First-principles data

Within MACE-MPA-0 (machine-learned potential), Ni7GaAs2 (I4/mmm) is found to have a VRH shear modulus G of 50.26 GPa, an E_Hill of 136.8 GPa, an elastic stiffness coefficient c11 of 214.9 GPa, an elastic stiffness coefficient c12 of 122.1 GPa, an elastic stiffness coefficient c13 of 154.4 GPa and an elastic stiffness coefficient c33 of 191.3 GPa. Within r2SCAN meta-GGA, Re3Ir (Pm-3m) (+2% biaxial strain in the (001) plane) is found to have an average volume per atom of 14.8 Å3/atom.